Calculated properties

We ran SevenNet-l3i5+D3(BJ) (machine-learned potential) on Be₂ZnF₆ [No. 21] (remark: doubtful: the cell and its end members may not have kept one structure) and found that its energy of mixing from BeF2 and ZnF2 in the P6222 structure is -5.364 meV/atom.